Calculated properties

## amorphous Si3N4 with 4.3 NH2 and 4.3 NH per nm², reaction N-H* + SiMe3(NMe2) → N-SiMe3* + HNMe2 (first ligand exchange), 1.16 nm² cell
rev-vdW-DF2//r2SCAN+rVV10 results
remark: r2SCAN+rVV10 missed its lab check on barriers; its edge-sharing tetrahedra may be unusually reactive; one patch of a glass that a learned potential made
activation barrier (from the adsorbed state): 1.29 eV
transition-state energy (relative to the separated reactants): 0.69 eV
reverse barrier (from the adsorbed products): 1.47 eV
overall barrier (largest rise from any state to a later one, desorption included): 1.29 eV

## Ru self-diffusion along the (10-12)[1-210] symmetric tilt grain boundary in hcp Ru
GGA-PBEsol results
remark: the same calculation in r2SCAN missed its lab check
activation energy including any defect formation (along [1-210]): 3.85 eV
activation energy including any defect formation (along [10-1-1]): 4.38 eV

## polar o-phase of ZrO₂ (Pca2₁), (001) film at -3% biaxial strain
r2SCAN+rVV10 results
mean Bader charge of Zr: 2.68 e
mean Bader charge of O: -1.34 e

## low-density a-InGaZnO₄ (ρ = 5.24 g/cm³), O atom (bonded to 2 In and 1 Zn at 1.90 to 2.12 Å), defect-free, quenched sample 2
r2SCAN with semicore states results
remark: such values missed their lab check; a learned potential made the glass
quadrupole coupling C_Q of ¹⁷O: 4.07 MHz